{"formula": "CoCl₂* on Al/Co-terminated CoAl(110) precovered with 5.5 C₂H₅/nm²", "case": "surface cell area 0.91 nm²", "xc": "rev-vdW-DF2", "remark": "this method missed its lab check on clean surfaces; the layer rearranges into a higher form than its reference, and a lower one may exist; it may split as it lands; the search may have missed a lower arrangement of the layer", "ΔΔE_ads vs. clean surface (positive = weaker binding) [eV]": 1.19}
{"formula": "CH₃OH on the DMBD-covered Ru(101̄5) surface (1.2 DMBD nm⁻²)", "case": "1.69 nm² cell, dmbd: 2,3-dimethylbutadiene", "xc": "optB88-vdW//rev-vdW-DF2", "remark": "the same calculation in rev-vdW-DF2 missed its lab check on clean surfaces; the clean surface's cell may differ in width", "ΔΔE_ads vs. clean surface (positive = weaker binding) [eV]": 0.05}
{"formula": "AlH(CH₃)₂ adsorbed on (110)-oriented, Al/Rh-terminated RhAl after predeposition of 15.8 Al atoms per nm²", "case": "surface cell area 1.01 nm²", "xc": "rev-vdW-DF2", "remark": "this method missed its lab check on clean surfaces; a bond is so stretched that an adsorbate may be little more than its pieces; the clean surface was searched harder than the layer", "ΔΔE_ads vs. clean surface (positive = weaker binding) [eV]": 0.94}
{"formula": "AlCl3 adsorbed on Al-terminated θ-CuAl2(001) precovered with 2.2 Me-amd per nm²", "case": "1.83 nm² cell, Me-amd: N,N'-dimethylacetamidinate", "xc": "optB88-vdW//rev-vdW-DF2", "remark": "the same calculation in rev-vdW-DF2 missed its lab check on clean surfaces; the layer has a lower arrangement that the search missed; the clean surface's cell may differ in width", "ΔΔE_ads vs. clean surface (positive = weaker binding) [eV]": -0.54}
{"formula": "Ta(CH₃)₃Cl₂ on Si-terminated TaSi₂(101̄2) with 6.5 I atoms per nm² preadsorbed", "case": "surface cell area 1.53 nm²", "xc": "RPBE//rev-vdW-DF2", "remark": "the same calculation in rev-vdW-DF2 missed its lab check on clean surfaces; the surface itself rearranges; an adsorbed state may be short-lived; the search may have missed a lower arrangement of the layer; it binds differently on the clean surface", "ΔΔE_ads vs. clean surface (positive = weaker binding) [eV]": -0.59}
{"formula": "CH3 adsorbed on Al/Sc-terminated Al3Sc(111) precovered with 2.5 (MeCp) per nm²", "case": "2.03 nm² cell", "xc": "RPBE//rev-vdW-DF2", "remark": "the same calculation in rev-vdW-DF2 missed its lab check on clean surfaces; the surface itself rearranges; may include a further rebuilding of the surface; the clean surface's cell may differ in width", "ΔΔE_ads vs. clean surface (positive = weaker binding) [eV]": 0.45}
{"formula": "CH3CH(CH3)OH adsorbed on Rh(111) precovered with 1.9 acac per nm²", "case": "1.57 nm² cell, acac: acetylacetonate", "xc": "RPBE//rev-vdW-DF2", "remark": "the same calculation in rev-vdW-DF2 missed its lab check on clean surfaces; the clean surface's cell may differ in width", "ΔΔE_ads vs. clean surface (positive = weaker binding) [eV]": 0.22}
{"formula": "SiH₃CH₃ adsorbate on a NiSi(111) slab with Ni/Si termination and 1.9 preadsorbed C5H5 per nm²", "case": "surface cell area 1.54 nm²", "xc": "RPBE//rev-vdW-DF2", "remark": "the same calculation in rev-vdW-DF2 missed its lab check on clean surfaces; an adsorbed state may be short-lived; the clean surface's cell may differ in width", "ΔΔE_ads vs. clean surface (positive = weaker binding) [eV]": -0.05}
{"formula": "Ti(CH₃)Cl₃ on Si-terminated C54 TiSi₂(111) with 5.9 preadsorbed I atoms per nm²", "case": "surface cell area 1.36 nm²", "xc": "RPBE//rev-vdW-DF2", "remark": "the same calculation in rev-vdW-DF2 missed its lab check on clean surfaces; an adsorbed state may be short-lived; the layer has a lower arrangement that the search missed; it binds differently on the clean surface", "ΔΔE_ads vs. clean surface (positive = weaker binding) [eV]": 0.38}
{"formula": "N₂H₄ adsorbed on (CH₃)₃CN-precovered Mo(110) with 2.9 (CH₃)₃CN per nm²", "case": "surface cell area 1.75 nm²", "xc": "r²SCAN+rVV10//rev-vdW-DF2", "remark": "the same calculation in rev-vdW-DF2 missed its lab check on clean surfaces; the clean surface's cell may differ in width", "ΔΔE_ads vs. clean surface (positive = weaker binding) [eV]": 0.66}
{"formula": "Si₃H₈ on CoSi(100), Co/Si-terminated, precovered with EtCp at 1.9 nm⁻²", "case": "surface cell area 1.56 nm²", "xc": "optB88-vdW//rev-vdW-DF2", "remark": "the same calculation in rev-vdW-DF2 missed its lab check on clean surfaces; it may split as it lands; an adsorbate has partly split; an adsorbed state may be short-lived; the clean surface's cell may differ in width", "ΔΔE_ads vs. clean surface (positive = weaker binding) [eV]": 0.51}
{"formula": "WF₆ on Si-terminated tetragonal WSi₂(112) in the presence of preadsorbed chlorine (6.4 × 10¹⁴ atoms/cm²)", "case": "surface cell area 1.24 nm²", "xc": "rev-vdW-DF2", "remark": "this method missed its lab check on clean surfaces; the surface itself rearranges; the layer has a lower arrangement that the search missed; may include a further rebuilding of the surface; it binds differently on the clean surface", "ΔΔE_ads vs. clean surface (positive = weaker binding) [eV]": 0.69}
{"formula": "Al(CH₃)₂* on acac-precovered NiAl(110) (mixed Al–Ni termination, 2.4 acac ligands/nm²)", "case": "1.64 nm² cell, acac: acetylacetonate", "xc": "optB88-vdW//rev-vdW-DF2", "remark": "the same calculation in rev-vdW-DF2 missed its lab check on clean surfaces; the clean surface's cell may differ in width", "ΔΔE_ads vs. clean surface (positive = weaker binding) [eV]": -0.27}
{"formula": "COOH on Ir(211) at an initial Cp coverage of 1.6 nm⁻²", "case": "surface cell area 1.82 nm²", "xc": "optB88-vdW//rev-vdW-DF2", "remark": "the same calculation in rev-vdW-DF2 missed its lab check on clean surfaces; the clean surface's cell may differ in width", "ΔΔE_ads vs. clean surface (positive = weaker binding) [eV]": -0.07}
{"formula": "SiH₂I₂/iPr-dad-covered CoSi₂(111) (Si-terminated, 0.7 iPr-dad/nm²)", "case": "1.49 nm² cell, iPr-dad: 1,4-diisopropyl-1,4-diazabutadiene", "xc": "rev-vdW-DF2", "remark": "this method missed its lab check on clean surfaces; the clean surface's cell may differ in width", "ΔΔE_ads vs. clean surface (positive = weaker binding) [eV]": -0.13}
{"formula": "SiH₃N(CH₃)₂ on the Si-terminated RhSi(011) surface (MnP type, axes b < a < c) with a precoverage of 12.6 Si per nm²", "case": "surface cell area 1.58 nm²", "xc": "r²SCAN+rVV10//rev-vdW-DF2", "remark": "the same calculation in rev-vdW-DF2 missed its lab check on clean surfaces; an adsorbed state may be short-lived; it may split as it lands; the search may have missed a lower arrangement of the layer; it binds differently on the clean surface", "ΔΔE_ads vs. clean surface (positive = weaker binding) [eV]": 1.00}
{"formula": "Si₃H₈ on Si-terminated NbSi₂(101̄2) with 6.5 Br atoms per nm² preadsorbed", "case": "surface cell area 1.53 nm²", "xc": "optB88-vdW//rev-vdW-DF2", "remark": "the same calculation in rev-vdW-DF2 missed its lab check on clean surfaces; the surface itself rearranges; an adsorbed state may be short-lived; it may split as it lands; it binds differently on the clean surface", "ΔΔE_ads vs. clean surface (positive = weaker binding) [eV]": 0.54}
{"formula": "CO2 adsorbed on Ni-terminated δ-Ni2Si(100) (axes b < a < c) precovered with 5.7 CO per nm²", "case": "1.05 nm² cell", "xc": "RPBE//rev-vdW-DF2", "remark": "the same calculation in rev-vdW-DF2 missed its lab check on clean surfaces; it binds differently on the clean surface", "ΔΔE_ads vs. clean surface (positive = weaker binding) [eV]": -0.06}